First-principles data

crystal, space group, system, expt., functional, enthalpy of formation [eV per atom]
TcLaGe, P4/nmm, -, -, r2SCAN, -0.55
Ba6Cr2O9, R32, -, -, r2SCAN, -2.58
BeHg3Te2Cl4, Cm, no spin, -, r2SCAN+rVV10, -0.89
Pt3La2Ge5, Ibam, -, -, r2SCAN, -0.93
Co3LuGe2, P6/mmm, -, -, r2SCAN, -0.33
antiferroelectric NaCN, Pmmn, -, NaCN (Fm-3m): formation enthalpy -89.79 kJ/mol (298 K), r2SCAN, -0.29
TiUPaO6, Pc, -, -, r2SCAN, -3.61
CaOHCl, P63mc, -, -, r2SCAN+rVV10, -2.40
Sr(OH)F·2H2O, Cmc21, -, -, r2SCAN+rVV10, -1.76
In2NiBa7, Imm2, -, -, r2SCAN, -0.17
Rh3Mn2MgO8, R-3m, -, -, r2SCAN, -1.57
VMnBr6, C2, -, -, r2SCAN+U+rVV10, -0.96
ordered VSb0.5P0.5, Cmcm, -, -, r2SCAN, -0.49
V2NiO6, P-31m, -, -, PBE, -1.86
Be2Pt2La, Fddd, -, -, r2SCAN, -0.90
Si2O3(SO4), C2221, -, -, HSE06, -2.21
CrAsO3, Pnma, -, -, PBE, -1.43
LaUSi2Te6, P2/c, -, -, PBE, -0.54
tetragonal InTe, I4/mcm, -, formation enthalpy -17.2 kcal/mol (298 K), r2SCAN, -0.39
PdNiCs2F6, P-3m1, -, -, r2SCAN+U, -2.37
P5N5Cl10, P1, -, P3N3Cl6 (Pnma): formation enthalpy -194.1 kcal/mol (relative to white phosphorus), r2SCAN+D4, -0.71
BiCd2O6As, Cmc21, -, -, r2SCAN, -1.41
MnAgTeI, Cc, -, -, r2SCAN, -0.42
ZrTiTe4, P2/m, -, -, r2SCAN+D4, -0.93